* dissociative (e,2e) reaction of gas-phase RuCl2Br2 leading to neutral RuCl2Br and the Br⁺ ion: B2GP-PLYP-D3(BJ)//ωB97X-D3(BJ) (remark: not checked against measurements) minimum energy thermochemically required for the reaction at 0 K 13.93 eV